DFT results

slab model of the orthorhombic Pca21 ZrO2 (100) surface (free-standing, 2 cation layers), top and bottom surfaces each with 2 adsorbed H2O per 26 Å² cell, polar direction c
functional: one-shot HSE06 on r2SCAN+rVV10 orbitals and geometries
remark: this method missed its lab check; sensitive to the arrangement of H; the k-mesh can miss a band edge
ionization energy from the bulk VBM averaged over both surfaces: 6.89 eV

CH3 adsorbed on the clean, buckled-dimer Ge(100)-p(2×2) surface, adsorbed without dissociation, 0.78/nm²
functional: rev-vdW-DF2//r2SCAN+rVV10
remark: the same calculation in r2SCAN+rVV10 missed its lab check
electronic adsorption energy ΔE_ads, exothermic negative: -2.28 eV

amorphous indium gallium zinc oxide with an atomic ratio of In:Ga:Zn = 1:4:1, Ga atom (bonded to 5 O; 3.67 Å from the defect) at interstitial H (charge -1; as a hydroxyl; nearest metals Ga at 2.4 Å, Ga at 2.5 Å, Ga at 2.9 Å, In at 3.1 Å and Ga at 3.3 Å)
functional: LAK on r2SCAN geometries
remark: such values missed their lab check; a learned potential made the glass; metals trap two of the electrons, and in HSE06 such forms are almost never as stable as charge +1
C_Q(⁷¹Ga): 14.6 MHz

InGaZnO4 (R3m) with Si on 6.25% of the Zn sites (7.7×10²⁰ cm⁻³), crystal with Ga and Zn in separate layers, periodic array of neutral dopants, at the undoped r2SCAN lattice, site symmetry m, no spin-orbit coupling
functional: LAK on r2SCAN geometries
remark: the same calculation in HSE06 missed its lab check
E_F − E_V: 3.354 eV
increase in the optical gap ΔE_g,opt: 1.399 eV
electron optical effective mass: 0.499 m₀
Drude plasma frequency: 2.06 eV